DFT results

Task: estimate the r2SCAN+rVV10 result for W₉Nb₄Se₂₆ in P6̄2c.
Answer: density 7.99 g/cm^3, ΔE vs. competing phases 22 meV atom⁻¹, cohesive energy E_c 5.15 eV atom⁻¹ and DOS(E_F) 0.27 per eV per atom

Task: estimate the r2SCAN result for Hf3In2N2 in P-3m1.
Answer: density 11.59 g/cm^3, ΔE vs. competing phases 108 meV atom⁻¹, cohesive energy E_c 5.89 eV atom⁻¹ and DOS(E_F) 0.34 per eV per atom

Task: estimate the r2SCAN+rVV10 result for Ga₂CaSe₄ in C2/m.
Answer: density 4.32 g/cm^3, ΔE vs. competing phases 85 meV atom⁻¹ and cohesive energy E_c 3.80 eV atom⁻¹
In the lab, Ga2CaSe4 (BaIn2Se4 type, Fddd) shows a density of 4.68 g/cm³ (directly measured density).

Task: estimate the r2SCAN+U result for Cu₁₆BiCa₇O₃₂ in P4̄.
Answer: density 5.43 g/cm^3, ΔE vs. competing phases 7 meV atom⁻¹ and DOS(E_F) 0.12 per eV per atom

Task: estimate the r2SCAN+rVV10 result for HfRaS₃ in Pnma.
Answer: density 6.62 g/cm^3, ΔE vs. competing phases 28 meV atom⁻¹ and cohesive energy E_c 5.63 eV atom⁻¹

Task: estimate the r2SCAN+rVV10 result for GaNaS₂ in C2/c.
Answer: density 3.05 g/cm^3 and cohesive energy E_c 3.71 eV atom⁻¹

Task: estimate the r2SCAN+rVV10 result for NaLi2Sr8Cu2Si4Cl5 in P2/m.
Answer: density 3.40 g/cm^3, ΔE vs. competing phases 13 meV atom⁻¹ and cohesive energy E_c 3.72 eV atom⁻¹

Q: What does r2SCAN+rVV10 give for ZnGe2I6 in Fdd2?
A: The density is 4.94 g/cm^3, the ΔE vs. competing phases is 40 meV atom⁻¹ and the cohesive energy E_c is 2.45 eV atom⁻¹.

Task: estimate the r2SCAN result for MgYSmLaO₅Cl in P2₁/c.
Answer: density 5.71 g/cm^3 and ΔE vs. competing phases 87 meV atom⁻¹

Task: estimate the r2SCAN+rVV10 result for BiIn in P4/nmm.
Answer: density 8.82 g/cm^3, ΔE vs. competing phases 12 meV atom⁻¹, cohesive energy E_c 2.62 eV atom⁻¹ and DOS(E_F) 0.23 per eV per atom

Q: What does r2SCAN give for Zr₉In₆N₁₃ in P3̄m1?
A: The density is 6.54 g/cm^3, the ΔE vs. competing phases is 45 meV atom⁻¹, the cohesive energy E_c is 5.88 eV atom⁻¹ and the DOS(E_F) is 0.12 per eV per atom.

Q: What does r2SCAN give for La₄O₄TeSe in P3̄m1?
A: The density is 6.32 g/cm^3, the ΔE vs. competing phases is 57 meV atom⁻¹ and the cohesive energy E_c is 6.48 eV atom⁻¹.

Q: What does r2SCAN give for In₁₇Ir₄La₁₉ in P4/m?
A: The density is 7.62 g/cm^3, the ΔE vs. competing phases is 19 meV atom⁻¹, the cohesive energy E_c is 4.29 eV atom⁻¹ and the DOS(E_F) is 0.65 per eV per atom.

Task: estimate the r2SCAN result for RuCuBa₂O₆ in P6₃/mmc.
Answer: density 6.68 g/cm^3 and cohesive energy E_c 5.02 eV atom⁻¹

Task: estimate the r2SCAN+rVV10 result for In₄CdPt₃Cs in P4̄m2.
Answer: density 9.79 g/cm^3, cohesive energy E_c 3.91 eV atom⁻¹ and DOS(E_F) 0.34 per eV per atom

Task: estimate the r2SCAN result for MoKO₃ in Cmcm.
Answer: density 4.90 g/cm^3, ΔE vs. competing phases 35 meV atom⁻¹, cohesive energy E_c 5.20 eV atom⁻¹ and DOS(E_F) 0.21 per eV per atom